DFT results

## bare Ru(0001) versus methylated amorphous SiO2 (a model of SiOCH), with 2.8 Si-CH3 and 1.4 OH per nm², initial uptake of RuO4 after the inhibitor CF3COOH (100 Pa; a full layer wherever it stays), precursor at 10 Pa
transition-state theory on r2SCAN+rVV10 (no better than guessing on published processes) results
remark: this method missed its lab check on sticking probabilities; first steps on ideal surfaces, not a film's selectivity; one patch of a glass that a learned potential made; the slab may have a lower form; this approach missed its lab check on selectivity
base-10 logarithm of the uptake rate on Ru(0001) relative to SiOCH at 150 °C: -19.0